Computed values

r²SCAN predicts that Y12Ag5In (Immm) has a net magnetic moment of 0.00 μB/atom.

r²SCAN predicts that CoHg8As7P8 (P1) has a net magnetic moment of 0.00 μB/atom.

r²SCAN gives Sc2Cu17 (R-3m) a net magnetic moment of 0.00 μB/atom.

r2SCAN+rVV10 predicts that Cd2ZnSe2S (Cmc21) has a net magnetic moment of 0.00 μB/atom.

r²SCAN gives PaAl4 (Imma) a net magnetic moment of 0.00 μB/atom.

r²SCAN predicts that Cs3Mo2N5 (I41) has a net magnetic moment of 0.00 μB/atom.

r2SCAN+rVV10 gives ordered Cd0.8Zn0.2Te (I-4) a net magnetic moment of 0.00 μB/atom.

r²SCAN predicts that Ba6NiCu (P-31c) has a net magnetic moment of 0.06 μB/atom.